First-principles data

Task: estimate the band alignment (HSE06, as a correction to r²SCAN) result for the (010) surface of Tb(SeO3)Cl (Pnma).
Answer: min(CBO, VBO) vs. cubic SiC (HSE06, most stable face) 1.80 eV